Computed values

Crystal; Symmetry; Case; Method; Remark; Result
rhombohedral SnMg2GeO6; R3; -; DFT (r2SCAN); -; "hole effective mass (harmonic mean over directions) 2.261 m_0; enthalpy of mixing ΔH_mix from the R32 end members MgGeO3 and MgSnO3 -0.459 meV/atom"
monoclinic As2Se3; P2_1/c; -; PBE+D3(BJ); -; hole effective mass (harmonic mean over directions) 0.494 m_0
tetragonal TiZrPb2O6; P4/mmm; -; DFT-PBEsol; -; hole effective mass (harmonic mean over directions) 0.431 m_0
monoclinic RbCsGe2Cl6; Pm; -; DFT-PBE; doubtful; hole effective mass (harmonic mean over directions) 2.171 m_0
monoclinic Sn3S2Se4; Cm; sheet, 1L nanosheet; DFT (LDA); -; hole effective mass (harmonic mean over directions) 0.387 m_0
orthorhombic SnSi2HfO8; Pmmm; -; DFT-PBE; -; hole effective mass (harmonic mean over directions) 1.535 m_0
tetragonal Nb2ScLaO8; I-4; -; DFT-PBEsol; -; hole effective mass (harmonic mean over directions) 1.694 m_0
1T-HfS2; P-3m1; sheet, 2L; GLLB-SC; -; hole effective mass (harmonic mean over directions) 0.309 m_0